| Crystal | Symmetry | Case | Method | Remark | Result |
|---|---|---|---|---|---|
| BaRh2Si9 | C2/c | small hole polaron | r2SCAN meta-GGA | no self-trapped carrier was found | trapping energy 0.00 eV |
| La3GaO6 | Cmc21 | nitrogen at the oxygen position, Wyckoff position 4a (0, 0.45, 0.7) | r2SCAN with HSE06 band edges | - | FWHM at 300 K of the luminescence from electron capture by a centre of charge 0 0.59 eV |